amorphous SiO2 with 4.1 OH per nm², band of the N-C stretch of CH2 bonded to C and N (mixed with the rock of CH3 bonded to C; C-C stretch of CH3 bonded to C; the lower in wavenumber of 2 such; one mode per cell) at the reacting site before the step (O)2Hf(NEtMe)2* + H2O → (O)2Hf(NEtMe)(OH)* + HNEtMe (earlier: Hf(NEtMe)4 binds at O-H and loses NEtMe as HNEtMe, then the grafted group loses NEtMe as HNEtMe to another O-H), 1.5 nm² cell by PBEsol (remark: such values missed their lab check in r2SCAN+rVV10; one small patch, and a learned potential made the glass) -> harmonic wavenumber 866 cm⁻¹
F/NH-terminated β-Si3N4(0001) (6.0 F/nm², 6.0 NH/nm²), ligand transfer F* + SOCl2 → Cl* + SOFCl, which hands Cl to a top Si atom (originally bonded to 3 N and 1 F), 1.50 nm^2 surface supercell by transition-state theory on r2SCAN+rVV10 (remark: this method missed its lab check on barriers; a lower path may exist) -> log10 of the reaction rate per free site (s⁻¹) from the gas at 1 Torr and 150 °C -27.5, log10 of the reaction rate per free site (s⁻¹) from the gas at 1 Torr and 250 °C -22.1, log10 of the reaction rate per free site (s⁻¹) from the gas at 1 Torr and 350 °C -18.4, log10(k/s⁻¹) from the adsorbed state at 150 °C -20.8, log10(k/s⁻¹) from the adsorbed state at 250 °C -14.6, log10(k/s⁻¹) from the adsorbed state at 350 °C -10.3
surface reaction SiHOC(CF3)(CHC(CF3)(O))(ads) → hfac(ads) + SiH(ads) on Rh(100), hfac: hexafluoroacetylacetonate by harmonic transition-state theory on rev-vdW-DF2 (remark: this method missed its lab check on barriers) -> log₁₀ of the forward rate constant kf (s⁻¹) at 200 °C 9.4, log₁₀ of the forward rate constant kf (s⁻¹) at 300 °C 10.0, log₁₀ of the forward rate constant kf (s⁻¹) at 400 °C 10.4, lg(k_rev/s⁻¹) at 300 °C, site-normalised, unit coverages 5.8
2H-aluminum nitride, interstitial N (N_i), total magnetic moment 1 μB for q = +2 and 2 μB for q = +1 by HISS -> offset ΔQ of the potential energy curve minima for charge states +2 and +1 2.68 amu^½ Å, maximum ionic displacement between the +2 and +1 charge states 0.36 Å